First-principles data

Within r2SCAN, the C-Mg pair (C$_{O}$–Mg$_{Hf}$) in hafnium oxide (HfO$_2$) (Pca2$_1$, #29) (charge +1, at a 3-fold site of O, C1 symmetry, atom: the defect's C, with 2 O, 1 Mg and 1 Hf as neighbours) is found to have an Einstein frequency along the stiffest axis (all other atoms fixed) of 930 1/cm, an Einstein wavenumber along the intermediate principal axis (all other atoms fixed) of 723 1/cm and an Einstein wavenumber along the softest principal axis (all other atoms fixed) of 471 1/cm.
The Au-Li pair (Au$_{Si}$–Li$_{i}$) in diamond cubic Si (charge -2, C3v symmetry, atom: the defect's Li, with 1 Au and 9 Si as neighbours) was studied in RPBE at r²SCAN's lattice, where its Einstein frequency along the stiffest axis (all other atoms fixed, 64-site supercell, single k-point) equals 463 1/cm.
Within r2SCAN, the N-vacancy pair (N$_{O}$–Va$_{O}$) in C-type Sc$_2$O$_3$ (charge +1, C1 symmetry, atom: the defect's N, with 4 Sc as neighbours) is found to have an Einstein frequency along the stiffest axis (all other atoms fixed) of 681 1/cm, an Einstein wavenumber along the intermediate principal axis (all other atoms fixed) of 479 1/cm and an Einstein wavenumber along the softest principal axis (all other atoms fixed) of 359 1/cm.
The Si-vacancy pair (Si$_{Hf}$–Va$_{O}$) in ordered Hf$_{0.5}$Zr$_{0.5}$O$_2$ (Pc, #7) (polar orthorhombic phase, Hf and Zr in alternate (001) planes, charge -1, at a 3-fold site of O, C1 symmetry, atom: the defect's Si, with 2 O as neighbours) was studied in RPBE at r²SCAN's lattice, where its Einstein frequency along the stiffest axis (all other atoms fixed) equals 430 1/cm.
The NV center (N$_{C}$–Va$_{C}$) in cubic diamond (C) (charge -2, nearly C3v symmetry, atom: the defect's N, with 3 C as neighbours) was studied in PBEsol at r²SCAN's lattice, where its Einstein frequency along the stiffest axis (all other atoms fixed) equals 938 1/cm.
The O-O pair (O$_{i}$–O$_{i}$) in cubic Y$_2$O$_3$ (Ia-3, #206) (charge 0, C1 symmetry, atom: the defect's O with the shorter distance to its nearest O, with 1 O and 3 Y as neighbours) was studied in r2SCAN, where its Einstein frequency along the stiffest axis (all other atoms fixed) equals 653 1/cm, its Einstein wavenumber along the intermediate principal axis (all other atoms fixed) equals 522 1/cm and its Einstein wavenumber along the softest principal axis (all other atoms fixed) equals 290 1/cm.
Within r2SCAN, B on C's site next to interstitial F in 4H-SiC (P63mc) (4H polytype, charge +4, Cs symmetry, atom: the defect's B, with 3 C and 3 Si as neighbours) is found to have an Einstein frequency along the stiffest axis (all other atoms fixed) of 585 1/cm, an Einstein wavenumber along the intermediate principal axis (all other atoms fixed) of 537 1/cm, an Einstein wavenumber along the softest principal axis (all other atoms fixed) of 464 1/cm and an Einstein frequency along the stiffest axis (all other atoms fixed, 96-site supercell, single k-point) of 579 1/cm.
Interstitial H next to interstitial H in CuAu-I ordered InGaAs2 (P-4m2) (In and Ga in alternate (001) planes (the real alloy is mostly random), charge 0, Cs symmetry, atom: the other of the defect's two H, with 1 H as neighbours) was studied in r2SCAN, where its Einstein frequency along the stiffest axis (all other atoms fixed) equals 2990 1/cm, its Einstein wavenumber along the intermediate principal axis (all other atoms fixed) equals 442 1/cm and its Einstein wavenumber along the softest principal axis (all other atoms fixed) equals 430 1/cm.
The F-F pair (F$_{i}$–F$_{i}$) in wurtzite GaN (P6$_3$mc, #186) (charge -2, Cs symmetry, atom: the other of the defect's two F, with 3 Ga as neighbours) was studied in r2SCAN, where its Einstein frequency along the stiffest axis (all other atoms fixed) equals 504 1/cm, its Einstein wavenumber along the intermediate principal axis (all other atoms fixed) equals 370 1/cm and its Einstein wavenumber along the softest principal axis (all other atoms fixed) equals 310 1/cm.
Within r2SCAN, the Al-N pair (Al$_{Ge}$–N$_{Ge}$) in diamond-cubic Ge (Fd-3m, #227) (at the measured lattice, charge 0, C3v symmetry, atom: the defect's Al, with 1 N and 3 Ge as neighbours) is found to have an Einstein frequency along the stiffest axis (all other atoms fixed) of 322 1/cm, an Einstein wavenumber along the intermediate principal axis (all other atoms fixed) of 305 1/cm and an Einstein wavenumber along the softest principal axis (all other atoms fixed) of 305 1/cm.
Within r2SCAN, the N-H pair (N$_{P}$–H$_{i}$) in zinc-blende GaP (charge +1, C3v symmetry, atom: the defect's N, with 1 H and 3 Ga as neighbours) is found to have an Einstein frequency along the stiffest axis (all other atoms fixed) of 923 1/cm, an Einstein wavenumber along the intermediate principal axis (all other atoms fixed) of 486 1/cm and an Einstein wavenumber along the softest principal axis (all other atoms fixed) of 486 1/cm.
Within r2SCAN, the N-Sb pair (N$_{O}$–Sb$_{Sn}$) in rutile SnO$_2$ (P4$_2$/mnm, #136) (charge 0, Cs symmetry, atom: the defect's N, with 1 Sb and 2 Sn as neighbours) is found to have an Einstein frequency along the stiffest axis (all other atoms fixed) of 833 1/cm, an Einstein wavenumber along the intermediate principal axis (all other atoms fixed) of 696 1/cm and an Einstein wavenumber along the softest principal axis (all other atoms fixed) of 280 1/cm.
The N-vacancy pair (N$_{O}$–Va$_{In}$) in indium gallium zinc oxide (InGaZnO$_4$) (P2/m, #10) (Ga and Zn ordered in rows, charge +1, C1 symmetry, atom: the defect's N, with 2 O as neighbours) was studied in r2SCAN (remark: the defect has a further local mode, which wasn't calculated), where its Einstein frequency along the stiffest axis (all other atoms fixed) equals 825 1/cm, its Einstein wavenumber along the intermediate principal axis (all other atoms fixed) equals 646 1/cm and its Einstein wavenumber along the softest principal axis (all other atoms fixed) equals 249 1/cm.
Within r2SCAN, the Hf-Si pair (Hf$_{Al}$–Si$_{Al}$) in rhombohedral LaAlO$_3$ (charge +2, C1 symmetry, atom: the defect's Si, with 6 O as neighbours) is found to have an Einstein frequency along the stiffest axis (all other atoms fixed) of 534 1/cm, an Einstein wavenumber along the intermediate principal axis (all other atoms fixed) of 481 1/cm and an Einstein wavenumber along the softest principal axis (all other atoms fixed) of 473 1/cm.
Within r2SCAN, the vacancy-H pair (Va$_{Te}$–H$_{i}$) in cubic ZnTe (charge +1, C2v symmetry, atom: the defect's H, with 2 Zn as neighbours) is found to have an Einstein frequency along the stiffest axis (all other atoms fixed) of 1086 1/cm, an Einstein wavenumber along the intermediate principal axis (all other atoms fixed) of 726 1/cm and an Einstein wavenumber along the softest principal axis (all other atoms fixed) of 610 1/cm.
Within RPBE at r²SCAN's lattice, the Cl-Si pair (Cl$_{O}$–Si$_{Zr}$) in baddeleyite (ZrO$_2$) (charge +1, at a 3-fold site of O, C1 symmetry, atom: the defect's Si, with 5 O and 1 Cl as neighbours) is found to have an Einstein frequency along the stiffest axis (all other atoms fixed) of 515 1/cm.
O on N's site next to Si on Al's site in wurtzite AlN (P63mc) (charge 0, Cs symmetry, atom: the defect's Si, with 3 N as neighbours) was studied in r2SCAN, where its Einstein frequency along the stiffest axis (all other atoms fixed) equals 454 1/cm, its Einstein wavenumber along the intermediate principal axis (all other atoms fixed) equals 423 1/cm and its Einstein wavenumber along the softest principal axis (all other atoms fixed) equals 375 1/cm.
The Ag-Si pair (Ag$_{Zn}$–Si$_{Zn}$) in zincite (ZnO) (charge +1, C1 symmetry, atom: the defect's Si, with 4 O as neighbours) was studied in r2SCAN, where its Einstein frequency along the stiffest axis (all other atoms fixed) equals 656 1/cm, its Einstein wavenumber along the intermediate principal axis (all other atoms fixed) equals 607 1/cm and its Einstein wavenumber along the softest principal axis (all other atoms fixed) equals 602 1/cm.
The Ge-Mg pair (Ge$_{Si}$–Mg$_{Si}$) in β-Si$_3$N$_4$ (P6$_3$/m, #176) (charge -1, Cs symmetry, atom: the defect's Mg, with 4 N as neighbours) was studied in r2SCAN, where its Einstein frequency along the stiffest axis (all other atoms fixed) equals 518 1/cm, its Einstein wavenumber along the intermediate principal axis (all other atoms fixed) equals 473 1/cm and its Einstein wavenumber along the softest principal axis (all other atoms fixed) equals 380 1/cm.
Substitutional P on the S site in zinc-blende ZnS (F-43m, #216) (charge +3, C1 symmetry, atom: the defect's P, with 2 S and 2 Zn as neighbours) was studied in r2SCAN (remark: the defect has a further local mode, which wasn't calculated; the cell may be too small), where its Einstein frequency along the stiffest axis (all other atoms fixed) equals 363 1/cm, its Einstein wavenumber along the intermediate principal axis (all other atoms fixed) equals 327 1/cm and its Einstein wavenumber along the softest principal axis (all other atoms fixed) equals 287 1/cm.
The Zr-H pair (Zr$_{Ga}$–H$_{i}$) in beta-Ga$_2$O$_3$ (charge 0, at a 6-fold site of Ga, Cs symmetry, atom: the defect's H, with 2 Ga, 1 Zr and 4 O as neighbours) was studied in r2SCAN, where its Einstein frequency along the stiffest axis (all other atoms fixed) equals 1484 1/cm, its Einstein wavenumber along the intermediate principal axis (all other atoms fixed) equals 1268 1/cm and its Einstein wavenumber along the softest principal axis (all other atoms fixed) equals 1137 1/cm.
Within r2SCAN, the B-H pair (B$_{Be}$–H$_{i}$) in wurtzite BeO (P6$_3$mc, #186) (charge 0, Cs symmetry, atom: the defect's B, with 1 H and 3 O as neighbours) is found to have an Einstein frequency along the stiffest axis (all other atoms fixed) of 1018 1/cm, an Einstein wavenumber along the intermediate principal axis (all other atoms fixed) of 833 1/cm and an Einstein wavenumber along the softest principal axis (all other atoms fixed) of 815 1/cm.
The O-Ti pair (O$_{S}$–Ti$_{Mo}$) in 2H-MoS$_2$ (P6$_3$/mmc, #194) (2H polytype, at the measured lattice, charge 0, Cs symmetry, atom: the defect's O, with 1 Ti and 2 Mo as neighbours) was studied in r2SCAN, where its Einstein frequency along the stiffest axis (all other atoms fixed) equals 526 1/cm, its Einstein wavenumber along the intermediate principal axis (all other atoms fixed) equals 468 1/cm and its Einstein wavenumber along the softest principal axis (all other atoms fixed) equals 457 1/cm.
The Si-vacancy pair (Si$_{La}$–Va$_{La}$) in hexagonal La$_2$O$_3$ (charge -2, C1 but nearly Cs symmetry, atom: the defect's Si, with 4 O as neighbours) was studied in r2SCAN, where its Einstein frequency along the stiffest axis (all other atoms fixed) equals 658 1/cm, its Einstein wavenumber along the intermediate principal axis (all other atoms fixed) equals 617 1/cm and its Einstein wavenumber along the softest principal axis (all other atoms fixed) equals 586 1/cm.
Within r2SCAN, B on Mg's site next to Na on Mg's site in MgO (Fm-3m) (charge -1, Cs symmetry, atom: the defect's B, with 3 O, 2 Mg and 1 Na as neighbours) is found to have an Einstein frequency along the stiffest axis (all other atoms fixed) of 685 1/cm, an Einstein wavenumber along the intermediate principal axis (all other atoms fixed) of 677 1/cm and an Einstein wavenumber along the softest principal axis (all other atoms fixed) of 586 1/cm.
B on Ge's site next to a vacancy of Si in zinc-blende SiGe (F-43m) (an ordered alloy, charge 0, C3v symmetry, atom: the defect's B, with 3 Si as neighbours) was studied in r2SCAN (remark: a nearby empty level may soften the modes too much; may depend on the cell's size and k-points), where its Einstein frequency along the stiffest axis (all other atoms fixed) equals 618 1/cm, its Einstein wavenumber along the intermediate principal axis (all other atoms fixed) equals 618 1/cm and its Einstein wavenumber along the softest principal axis (all other atoms fixed) equals 341 1/cm.
Within r2SCAN, F on Te's site in zinc-blende CdTe (F-43m) (charge -1, C2v symmetry, atom: the defect's F, with 2 Cd as neighbours) is found to have an Einstein frequency along the stiffest axis (all other atoms fixed) of 334 1/cm, an Einstein wavenumber along the intermediate principal axis (all other atoms fixed) of 132 1/cm and an Einstein wavenumber along the softest principal axis (all other atoms fixed) of 83 1/cm.
P on Al's site in alpha-Al2O3 (R-3c) (charge -1, C3 symmetry, atom: the defect's P, with 3 O as neighbours) was studied in HSE06 at r²SCAN's lattice, where its Einstein frequency along the stiffest axis (all other atoms fixed) equals 332 1/cm.
Within r2SCAN, substitutional Si on the Sb site in zinc-blende GaSb (charge -1, Td symmetry, atom: the defect's Si, with 4 Ga as neighbours) is found to have an Einstein frequency along the stiffest axis (all other atoms fixed) of 322 1/cm, an Einstein wavenumber along the intermediate principal axis (all other atoms fixed) of 321 1/cm and an Einstein wavenumber along the softest principal axis (all other atoms fixed) of 321 1/cm.
The C-vacancy pair (C$_{B}$–Va$_{B}$) in cubic BN (charge -2, Cs symmetry, atom: the defect's C, with 4 N as neighbours) was studied in r2SCAN, where its Einstein frequency along the stiffest axis (all other atoms fixed) equals 1040 1/cm, its Einstein wavenumber along the intermediate principal axis (all other atoms fixed) equals 916 1/cm and its Einstein wavenumber along the softest principal axis (all other atoms fixed) equals 803 1/cm.
Within r2SCAN, the B-Ti pair (B$_{Si}$–Ti$_{Hf}$) in zircon-type HfSiO$_4$ (charge -1, C2v symmetry, atom: the defect's B, with 4 O as neighbours) is found to have an Einstein frequency along the stiffest axis (all other atoms fixed) of 814 1/cm, an Einstein wavenumber along the intermediate principal axis (all other atoms fixed) of 773 1/cm and an Einstein wavenumber along the softest principal axis (all other atoms fixed) of 694 1/cm.